First-principles data

1. AlH(N(CH₃)₂)2 surface species on (110)-oriented, Al/Rh-terminated RhAl: RPBE//rev-vdW-DF2 (remark: the same calculation in rev-vdW-DF2 missed its lab check) adsorption energy (negative if bound) -1.87 eV, formation energy (against Al(s), CH4(g), NH3(g) and H2(g)) 2.69 eV
2. OCHCHCO adsorbed on the Co(0001) surface: optB88-vdW//rev-vdW-DF2 (remark: the same calculation in rev-vdW-DF2 missed its lab check) adsorption energy (negative if bound) -2.01 eV, formation energy (against H2O(g), CH4(g) and H2(g)) 3.83 eV
3. H₂O₂ on α-quartz SiO₂(0001) with 9.7 geminal silanols per nm², coverage 0.70 per nm², intact: r²SCAN+rVV10 (remark: this method missed its lab check) adsorption energy (negative if bound) -0.63 eV
4. EtSH adsorbed on hydroxylated α-Al2O3(0001), with 15.3 bridging OH per nm², coverage 0.73 per nm², intact: ωB97M-V//r²SCAN+rVV10 (remark: not checked against measurements) adsorption energy (negative if bound) -0.55 eV